First-principles data

With LDA, we obtain for Mg4ZnS4Se in R3m, rhombohedral a harmonic mean of the directional hole effective masses of 0.446 m₀.
Calculations on MgZn3TeS2Se in Amm2, orthorhombic with AK13 yield a harmonic mean of the directional hole effective masses of 0.605 m₀.
Calculations on Pb3Cl3I2Br in R3, rhombohedral with GLLB-SC yield a harmonic mean of the directional hole effective masses of 1.081 m₀.
With GLLB-SC, we obtain for Cd2As3P in C2, monoclinic (remark: doubtful) a harmonic mean of the directional hole effective masses of 0.834 m₀.
Calculations on defect chalcopyrite magnesium gallium selenide with GGA-PBEsol yield a harmonic mean of the directional hole effective masses of 0.379 m₀, a Hill-averaged shear modulus G_H of 19.11 GPa, a VRH-averaged elastic modulus E of 48.63 GPa, a c11 of 50.96 GPa and a c12 of 22.06 GPa.
Calculations on LaYSe3 in Pnma with mBEEF yield a harmonic mean of the directional hole effective masses of 0.523 m₀.
Calculations on PdSnSe3 in C2/m with rVV10 yield a harmonic mean of the directional hole effective masses of 1.327 m₀, a Hill-averaged shear modulus G_H of 11.94 GPa, a VRH-averaged elastic modulus E of 31.70 GPa and a ν_H of 0.327.
Calculations on Mg3Cd2ZnSe6 in P3m1 with r²SCAN yield a harmonic mean of the directional hole effective masses of 0.482 m₀.
Calculations on AgGaSeTe in Cc, monoclinic with HLE17 yield a harmonic mean of the directional hole effective masses of 0.287 m₀.
Calculations on Fr2Li3IBr4 in Cm, monoclinic with r2SCAN+D3(BJ)-ATM (remark: doubtful) yield a harmonic mean of the directional hole effective masses of 1.317 m₀.
With GGA-PBEsol, we obtain for SnSi5C6 in C222, orthorhombic a harmonic mean of the directional hole effective masses of 0.505 m₀, a Hill-averaged shear modulus G_H of 161.1 GPa, a VRH-averaged elastic modulus E of 382.8 GPa, a ν_H of 0.188 and a Vickers hardness H_V from an empirical formula of 24.33 GPa.
Calculations on ScAsO3 in R3m, rhombohedral with GGA-PBEsol yield a harmonic mean of the directional hole effective masses of 1.809 m₀, a Hill-averaged shear modulus G_H of 30.80 GPa, a VRH-averaged elastic modulus E of 82.93 GPa, a c11 of 181.5 GPa and a c12 of 105.5 GPa.
Calculations on TiCrSi3C5 in P3m1, trigonal with HSE yield a harmonic mean of the directional hole effective masses of 0.754 m₀, a Hill-averaged shear modulus G_H of 102.1 GPa, a VRH-averaged elastic modulus E of 262.7 GPa, a c11 of 402.6 GPa, a c12 of 120.4 GPa and a c13 of 101.4 GPa.
Calculations on SrLa2O4 in C2/m, monoclinic with r2SCAN+D3(BJ) yield a harmonic mean of the directional hole effective masses of 2.456 m₀.
Calculations on Cd2MgZnS2Se2 in Pm, monoclinic with GGA-PBEsol yield a harmonic mean of the directional hole effective masses of 0.320 m₀, a Hill-averaged shear modulus G_H of 18.32 GPa, a VRH-averaged elastic modulus E of 49.70 GPa, a Γ-point frequency of the computational cell's topmost phonon branch of 330.0 1/cm, an energy of mixing ΔE_mix (reference states: CdZnSSe and CdMgSSe, both in space group Pm) of -10.57 meV atom⁻¹ and a ν_H of 0.357.
With rVV10, we obtain for YIrH6 in R-3m a harmonic mean of the directional hole effective masses of 0.309 m₀, a Hill-averaged shear modulus G_H of 44.00 GPa, a VRH-averaged elastic modulus E of 112.0 GPa, a c11 of 161.2 GPa and a c12 of 45.91 GPa.
With GGA-PBEsol, we obtain for CaLa2HfO6 in R3 a harmonic mean of the directional hole effective masses of 2.137 m₀, a Hill-averaged shear modulus G_H of 56.98 GPa, a VRH-averaged elastic modulus E of 146.5 GPa, a c11 of 240.1 GPa and a c12 of 119.0 GPa.
With BEEF-vdW, we obtain for MgLuNO in Pmma, orthorhombic a harmonic mean of the directional hole effective masses of 0.476 m₀.
With r²SCAN, we obtain for Al5NP3As in Imm2, orthorhombic (remark: doubtful) a harmonic mean of the directional hole effective masses of 0.375 m₀.
Calculations on MgAl2GeO6 in R3, rhombohedral with r2SCAN+D3(BJ)-ATM yield a harmonic mean of the directional hole effective masses of 2.152 m₀.
Calculations on In2Ga2AsSbP2 in Pm, monoclinic with HSE yield a harmonic mean of the directional hole effective masses of 0.157 m₀ and an energy of mixing ΔE_mix (reference states: In2Ga2AsSb3 and In2Ga2AsP3, both in space group Pm) of 9.355 meV atom⁻¹.
Calculations on Mg2CuGaSe4 in I-42m, tetragonal with TASK yield a harmonic mean of the directional hole effective masses of 1.074 m₀.
With TASK, we obtain for MgZn3Se4 in P-43m, cubic a harmonic mean of the directional hole effective masses of 0.411 m₀.
With MVS, we obtain for AsSb3Se4Te2 in R3m, rhombohedral a harmonic mean of the directional hole effective masses of 0.303 m₀.
With r²SCAN, we obtain for Ca6Se4S in C2, monoclinic (remark: doubtful) a harmonic mean of the directional hole effective masses of 2.160 m₀.
Calculations on RbKTe5 in Cm, monoclinic with r²SCAN yield a harmonic mean of the directional hole effective masses of 0.354 m₀, a Hill-averaged shear modulus G_H of 7.67 GPa, a VRH-averaged elastic modulus E of 19.83 GPa, a ν_H of 0.292 and a longitudinal sound velocity v_l (polycrystalline) of 2.379 km/s.
With TASK, we obtain for Rh2As2SeS in P21, monoclinic (remark: doubtful) a harmonic mean of the directional hole effective masses of 0.380 m₀.
Calculations on KAlSi in P-6m2, hexagonal with AK13 (remark: doubtful) yield a harmonic mean of the directional hole effective masses of 0.600 m₀.
Calculations on Na2SnGeTe4 in Fmm2, orthorhombic with SCAN+rVV10 (remark: doubtful) yield a harmonic mean of the directional hole effective masses of 0.579 m₀.
With r²SCAN, we obtain for Ba2LuFeO6 in Fm-3m (remark: not the ground state; doubtful) a harmonic mean of the directional hole effective masses of 1.955 m₀.
Calculations on Sc3In3Al2N8 in P2/m, monoclinic with GGA-PBEsol (remark: doubtful) yield a harmonic mean of the directional hole effective masses of 0.594 m₀.
With GGA-PBEsol, we obtain for Cs2ZrCl6 in P-3m1 (remark: doubtful: two programs disagree under PBEsol) a harmonic mean of the directional hole effective masses of 2.488 m₀.